Simulation summary

| formula | symmetry | system | theory | remark | work function [eV] |
|---|---|---|---|---|---|
| intermetallic HfAu$_4$Ga(100) | Cmmm, #65 | 4.9 Å film | DFT-r2SCAN | - | 4.7 |
| LaSnSe (lanthanum tin selenide) | I4/mmm, #139 | (100) slab, 6.3 Å film | DFT (LDA) | - | 4.1 |
| Mg$_2$Pd$_3$As$_2$ (magnesium palladium arsenide) | C2/m, #12 | (010) slab, 9.2 Å film | mTASK | - | 3.8 |
| intermetallic Ca$_2$Ir$_2$Ni(100) | Immm, #71 | 6.5 Å film | DFT-PBEsol | - | 3.6 |
| ordered Hf$_{0.25}$Zr$_{0.25}$Ti$_{0.5}$N(110) | P4mm, #99 | 11.0 Å film | DFT (LDA) | - | 2.8 |
| intermetallic Au$_8$Ga$_3$Sn$_2$(100) | C2/m, #12 | 20.0 Å film | DFT-r2SCAN | - | 4.5 |
| intermetallic TaNbNi(110) | Fmmm, #69 | 4.2 Å film | HSE12s | - | 4.0 |
| intermetallic LaYNiCu(110) | Amm2, #38 | 8.5 Å film | DFT-PBEsol | - | 2.6 |
| FeCuO (iron copper oxide) | P4/nmm, #129 | (110) slab, 8.0 Å film | DFT-r2SCAN | not the ground state | 4.2 |
| intermetallic Nb$_2$Rh(101) | I4/mcm, #140 | 10.0 Å film | vdW-DF-C09 | - | 4.0 |
| intermetallic YCu$_2$Zn(100) | Pnma, #62 | 3.4 Å film | MVS | - | 3.8 |
| RhPt2Al4 | R-3m | (0001) surface, 13.7 Å film | DFT-HSE06 | - | 4.3 |
| gallium(II) oxide | - | (110) thin film, about 9 Å thick, with In for the outermost Ga | N12 | - | 4.5 |
| Zr$_3$Se$_2$ (zirconium selenide) | I4/mmm, #139 | (100) slab, 7.3 Å film | r²SCAN+SOC | - | 3.6 |
| intermetallic Rh$_8$Ni(110) | I4/mmm, #139 | 5.6 Å film | DFT-r2SCAN | - | 5.0 |
| In2AlSb3 | Cmc21 | (100) surface, 8.9 Å film | DFT-HSE06 | - | 4.6 |
| Pd$_2$TeSe$_6$(0001) | P$\bar{3}$1m, #162 | 14.5 Å film | DFT-PBEsol | - | 5.1 |
| In5As3Sb2 | C2/m | (100) surface, 9.3 Å film | SCAN+rVV10 | - | 4.6 |
| VNiSi (vanadium nickel silicide) | Pnma, #62 | (010) slab, 7.0 Å film | DFT-r2SCAN | doubtful | 4.6 |
| intermetallic RuPt$_5$Pd$_4$(110) | P4/mmm, #123 | 7.7 Å film | DFT-r2SCAN | - | 5.3 |
| InSn | P-6m2 | (11-20) surface, 19.4 Å film | DFT-HSE06 | doubtful: the cells may differ in a second way, such as a distortion that only some of them made, so their differences needn't come from the stated change | 4.0 |
| intermetallic Sc$_4$Pt$_2$AuAg(11$\bar{2}$0) | R$\bar{3}$m, #166 | 9.3 Å film | DFT (LDA) | - | 3.3 |
| intermetallic Ru$_2$AuAl$_3$ | - | (110) thin film, about 11 Å thick (on the ordered crystal's own axes), with In for the outermost Al | optPBE-vdW | - | 4.4 |
| CaNiPN(100) | P4/nmm, #129 | 10.9 Å film | DFT-r2SCAN | - | 3.3 |